Computed values

1. monoclinic ScGaO3 (C2/m): PBE electron effective mass 0.45 m_e
2. tetragonal ordered Na0.5Li0.5InTe2 (I422): PBE electron effective mass 0.21 m_e
3. orthorhombic ordered In0.5Ga0.5Sb0.25P0.75 (Cmm2): r2SCAN electron effective mass 0.07 m_e
4. orthorhombic ordered Al0.25Ga0.75As0.75Sb0.25 (Pmm2): r2SCAN (remark: doubtful) electron effective mass 0.15 m_e